First-principles data

bare Ru(10-10) slab, reaction MoCl5 → MoCl4* + Cl* at a full inhibitor layer of (dimethylamino)trimethylsilane (bound by SiMe3(NMe2) → SiC5H14N* + ½ H2; 2.2 per nm²), less one molecule per cell,, 10 Pa gas pressure, 0.92 nm² cell / transition-state theory on rev-vdW-DF2//r²SCAN+rVV10 (remark: not checked against measurements; its electronic state is in doubt; r2SCAN+rVV10's magnetism here may be an artefact; the product can fall back, so it assumes a further step that takes 1 s; with estimated vibrations) / base-10 logarithm of the per-site net rate in s⁻¹ at 250 °C, assuming no competing reactions: 1.0 / base-10 logarithm of the per-site net rate in s⁻¹ at 400 °C, assuming no competing reactions: 0.9 / base-10 logarithm of the per-site net rate in s⁻¹ at 550 °C, assuming no competing reactions: 0.8
a-SiO2 (4.1 OH/nm²), reaction O-[C3H9Si]* + Ta(NtBu)(NMe2)3 → O-Ta(NtBu)(NMe2)2* + [C3H9Si]NMe2 (Ta(NtBu)(NMe2)3 = (tert-butylimido)tris(dimethylamido)tantalum) at a full inhibitor layer of (dimethylamino)trimethylsilane (bound by SiMe3(NMe2) + H* → SiC3H9* + C2H7N; 2.8 per nm²), less one molecule per cell,, 10 Pa gas pressure, 1.45 nm² cell / transition-state theory on HSE06-D3(BJ)//r²SCAN+rVV10 (remark: not checked against measurements; from a constrained structure, not a true saddle; one patch of a glass that a learned potential made; the slab has a lower form; the true top may be higher; with estimated vibrations) / base-10 logarithm of the per-site net rate in s⁻¹ at 150 °C, assuming no competing reactions: -16.2 / base-10 logarithm of the per-site net rate in s⁻¹ at 250 °C, assuming no competing reactions: -13.9 / base-10 logarithm of the per-site net rate in s⁻¹ at 350 °C, assuming no competing reactions: -12.2
a-HfO2 (6.7 OH/nm²), reaction GaCl3 → GaCl2* + Cl* at a full inhibitor layer of aniline (bound by aniline + OH* → C6H6N* + H2O; 4.2 per nm²), 10 Pa gas pressure, 1.19 nm² cell / transition-state theory on HSE06-D3(BJ)//r²SCAN+rVV10 (remark: not checked against measurements; from a constrained structure, not a true saddle; one patch of a glass that a learned potential made; the constraint may raise the top; the product can fall back, so it assumes a further step that takes 1 s; with estimated vibrations) / base-10 logarithm of the per-site net rate in s⁻¹ at 150 °C, assuming no competing reactions: -10.9 / base-10 logarithm of the per-site net rate in s⁻¹ at 250 °C, assuming no competing reactions: -11.4 / base-10 logarithm of the per-site net rate in s⁻¹ at 350 °C, assuming no competing reactions: -11.7
bare Cu(100) slab, reaction Ru(EtCp)2 → C14H17Ru* + H* (by C-H scission; Ru(EtCp)2 = bis(ethylcyclopentadienyl)ruthenium) at a full inhibitor layer of butanethiol (bound by BuSH → C4H9S* + ½ H2; 5.9 per nm²), 10 Pa gas pressure, 1.01 nm² cell / transition-state theory on rev-vdW-DF2//r²SCAN+rVV10 (remark: not checked against measurements; a surface atom is drawn up, over an unknown barrier; crowded by its periodic images; from a constrained structure, not a true saddle; its electronic state is in doubt; the final products' energy is unknown; with estimated vibrations) / base-10 logarithm of the per-site net rate in s⁻¹ at 150 °C, assuming no competing reactions: -44.4 / base-10 logarithm of the per-site net rate in s⁻¹ at 250 °C, assuming no competing reactions: -36.1 / base-10 logarithm of the per-site net rate in s⁻¹ at 350 °C, assuming no competing reactions: -30.4
bare TiN(100), reaction [CH2O3S]H* + RuO4 → [CH2O3S]ORuO2(OH)* at a full inhibitor layer of methanesulfonic acid (bound by MeSO3H → CH3SO3* + ½ H2; 5.6 per nm²), 1.78 nm² cell, gas at 10 Pa / transition-state theory on optB88-vdW//r²SCAN+rVV10 (remark: not checked against measurements; an unconfirmed saddle; its electronic state is in doubt; the adsorbed precursor is ionized, so this holds only at about one per cell; with estimated vibrations) / base-10 logarithm of the per-site net rate in s⁻¹ at 150 °C, assuming no competing reactions: -11.7 / base-10 logarithm of the per-site net rate in s⁻¹ at 250 °C, assuming no competing reactions: -9.6 / base-10 logarithm of the per-site net rate in s⁻¹ at 350 °C, assuming no competing reactions: -8.2
bare W(110) slab, reaction Si(OH)(OtBu)3 → Si(OH)(OtBu)2* + OtBu* (Si(OH)(OtBu)3 = tris(tert-butoxy)(hydroxy)silane) at a full inhibitor layer of (dimethylamino)trimethylsilane (bound by SiMe3(NMe2) → SiC5H14N* + ½ H2; 2.0 per nm²), 10 Pa gas pressure, 1.48 nm² cell / transition-state theory on rev-vdW-DF2//r²SCAN+rVV10 (remark: not checked against measurements; from a constrained structure, not a true saddle; the final products' energy is unknown; the inhibitors move aside, over an unknown barrier; with estimated vibrations) / base-10 logarithm of the per-site net rate in s⁻¹ at 150 °C, assuming no competing reactions: -76.3 / base-10 logarithm of the per-site net rate in s⁻¹ at 250 °C, assuming no competing reactions: -62.5 / base-10 logarithm of the per-site net rate in s⁻¹ at 350 °C, assuming no competing reactions: -53.2
β-Si3N4(0001) slab with coverages of 6.0 nm⁻² for Si-H and 6.0 nm⁻² for NH, reaction N-H* + Ru(dmbd)(CO)3 → N-Ru(CO)3(dmbd·H)* (Ru(dmbd)(CO)3 = tricarbonyl(2,3-dimethylbutadiene)ruthenium), 10 Pa gas pressure, 1.50 nm² cell / transition-state theory on HSE06-D3(BJ)//r²SCAN+rVV10 (remark: r2SCAN+rVV10 missed its lab check on sticking probabilities; a lower path may exist; with estimated vibrations) / base-10 logarithm of the per-site net rate in s⁻¹ at 150 °C, assuming no competing reactions: -29.9 / base-10 logarithm of the per-site net rate in s⁻¹ at 250 °C, assuming no competing reactions: -24.3 / base-10 logarithm of the per-site net rate in s⁻¹ at 350 °C, assuming no competing reactions: -20.6 / base-10 logarithm of the per-site net rate in s⁻¹ at 450 °C, assuming no competing reactions: -17.8
amorphous WO3 with 4.1 OH per nm² (a model of tungsten's native oxide), carrying the product of O-H* + Ru(EtCp)(NC4H4) → O-Ru(EtCp)* + pyrrole, reaction Ru(EtCp)* + H2 → RuH(EtCp)* + H* (with that H on an atom that held the fragment), 10 Pa gas pressure, 1.46 nm² cell / transition-state theory on r²SCAN+rVV10 (remark: not checked against measurements; includes a rearrangement of the surface; one patch of a glass that a learned potential made; the product can fall back, so it assumes a further step that takes 1 s; the reference surface relaxed to a lower form) / base-10 logarithm of the per-site net rate in s⁻¹ at 150 °C, assuming no competing reactions: -15.9 / base-10 logarithm of the per-site net rate in s⁻¹ at 250 °C, assuming no competing reactions: -14.8 / base-10 logarithm of the per-site net rate in s⁻¹ at 350 °C, assuming no competing reactions: -14.1 / base-10 logarithm of the per-site net rate in s⁻¹ at 450 °C, assuming no competing reactions: -13.6
bare Co(0001), reaction HfCp2Cl2 → Hf(C5H5)2Cl* + Cl* (HfCp2Cl2 = dichlorobis(cyclopentadienyl)hafnium), 0.84 nm² cell, gas at 10 Pa / transition-state theory on rev-vdW-DF2//r²SCAN+rVV10 (remark: this method missed its lab check on sticking probabilities; a higher saddle may lie on the way; crowded by its periodic images; the adsorbed molecule has a nearly broken bond; the product can fall back, so it assumes a further step that takes 1 s) / base-10 logarithm of the per-site net rate in s⁻¹ at 150 °C, assuming no competing reactions: 2.3 / base-10 logarithm of the per-site net rate in s⁻¹ at 250 °C, assuming no competing reactions: 1.9 / base-10 logarithm of the per-site net rate in s⁻¹ at 350 °C, assuming no competing reactions: 1.3 / base-10 logarithm of the per-site net rate in s⁻¹ at 450 °C, assuming no competing reactions: -0.6
Ge(100) (2×1) reconstructed surface with every dimer atom capped by one H, reaction Ge-H* + MoF6 → Ge-F* + MoHF5, 10 Pa gas pressure, 1.28 nm² cell / transition-state theory on rev-vdW-DF2//r²SCAN+rVV10 (remark: this method missed its lab check on sticking probabilities; a higher saddle may lie on the way; an electron probably moves on adsorption; the path was followed in a higher electronic state) / base-10 logarithm of the per-site net rate in s⁻¹ at 150 °C, assuming no competing reactions: -5.7 / base-10 logarithm of the per-site net rate in s⁻¹ at 250 °C, assuming no competing reactions: -4.3 / base-10 logarithm of the per-site net rate in s⁻¹ at 350 °C, assuming no competing reactions: -3.5 / base-10 logarithm of the per-site net rate in s⁻¹ at 450 °C, assuming no competing reactions: -2.9
Si0.5Ge0.5(100), with OH on each dimer's Si and H on its Ge, on alternate sides of the row, reaction Ge-H* + Hf(NMe2)4 → Ge-Hf(NMe2)3* + HNMe2 (Hf(NMe2)4 = tetrakis(dimethylamido)hafnium), 1.22 nm² cell, gas at 10 Pa / transition-state theory on optB88-vdW//r²SCAN+rVV10 (remark: r2SCAN+rVV10 missed its lab check on sticking probabilities; one random arrangement of the alloy; with estimated vibrations) / base-10 logarithm of the per-site net rate in s⁻¹ at 150 °C, assuming no competing reactions: 0.4 / base-10 logarithm of the per-site net rate in s⁻¹ at 250 °C, assuming no competing reactions: -1.0 / base-10 logarithm of the per-site net rate in s⁻¹ at 350 °C, assuming no competing reactions: -1.8 / base-10 logarithm of the per-site net rate in s⁻¹ at 450 °C, assuming no competing reactions: -2.4
bare Mo(110) slab, reaction Si(OH)(OtBu)3 → Si(OtBu)3* + OH* (Si(OH)(OtBu)3 = tris(tert-butoxy)(hydroxy)silane) at a full inhibitor layer of (dimethylamino)trimethylsilane (bound by SiMe3(NMe2) → SiC5H14N* + ½ H2; 2.0 per nm²), 10 Pa gas pressure, 1.54 nm² cell / transition-state theory on rev-vdW-DF2//r²SCAN+rVV10 (remark: not checked against measurements; a product has no bond to the surface, and might desorb; from a constrained structure, not a true saddle; other bonds change too; the inhibitors move aside, over an unknown barrier; with estimated vibrations) / base-10 logarithm of the per-site net rate in s⁻¹ at 150 °C, assuming no competing reactions: -16.3 / base-10 logarithm of the per-site net rate in s⁻¹ at 250 °C, assuming no competing reactions: -13.9 / base-10 logarithm of the per-site net rate in s⁻¹ at 350 °C, assuming no competing reactions: -12.2
bare Rh(111) slab, reaction [C6H5N]H* + Ru(EtCp)2 → [C6H5N]Ru(EtCp)* + EtCpH (Ru(EtCp)2 = bis(ethylcyclopentadienyl)ruthenium) at a full inhibitor layer of aniline (bound by aniline → C6H6N* + ½ H2; 3.0 per nm²), 10 Pa gas pressure, 0.99 nm² cell / transition-state theory on rev-vdW-DF2//r²SCAN+rVV10 (remark: not checked against measurements; crowded by its periodic images; its electronic state is in doubt; r2SCAN+rVV10's magnetism here may be an artefact; with estimated vibrations) / base-10 logarithm of the per-site net rate in s⁻¹ at 150 °C, assuming no competing reactions: -18.0 / base-10 logarithm of the per-site net rate in s⁻¹ at 250 °C, assuming no competing reactions: -14.7 / base-10 logarithm of the per-site net rate in s⁻¹ at 350 °C, assuming no competing reactions: -12.5
non-crystalline RuO2 skin on Ru(0001) carrying 3.8 OH groups per nm² (native oxide of ruthenium, modelled), reaction O-H* + Ru(EtCp)2 → O-Ru(EtCp)* + EtCpH (Ru(EtCp)2 = bis(ethylcyclopentadienyl)ruthenium) at a full inhibitor layer of butanethiol (bound by BuSH + OH* → C4H9S* + H2O; 3.8 per nm²), less one molecule per cell,, 10 Pa gas pressure, 1.57 nm² cell / transition-state theory on rev-vdW-DF2//r²SCAN+rVV10 (remark: not checked against measurements; a spectator ligand has slipped on or left its metal; an unconfirmed saddle; its electronic state is in doubt; one patch of a glass that a learned potential made; the reference layer relaxed to a lower form; with estimated vibrations) / base-10 logarithm of the per-site net rate in s⁻¹ at 150 °C, assuming no competing reactions: -35.4 / base-10 logarithm of the per-site net rate in s⁻¹ at 250 °C, assuming no competing reactions: -29.0 / base-10 logarithm of the per-site net rate in s⁻¹ at 350 °C, assuming no competing reactions: -24.6
amorphous MoO3 with 4.1 OH per nm² (a model of molybdenum's native oxide), reaction O-H* + MoCl5 → O-MoCl4* + HCl at a full inhibitor layer of (dimethylamino)trimethylsilane (bound by SiMe3(NMe2) + H* → SiC3H9* + C2H7N; 2.7 per nm²), less one molecule per cell,, 1.46 nm² cell, gas at 10 Pa / transition-state theory on rev-vdW-DF2//r²SCAN+rVV10 (remark: not checked against measurements; from a constrained structure, not a true saddle; one patch of a glass that a learned potential made; the products lie above the transition state; with estimated vibrations) / base-10 logarithm of the per-site net rate in s⁻¹ at 250 °C, assuming no competing reactions: 2.2 / base-10 logarithm of the per-site net rate in s⁻¹ at 400 °C, assuming no competing reactions: 1.7 / base-10 logarithm of the per-site net rate in s⁻¹ at 550 °C, assuming no competing reactions: 1.4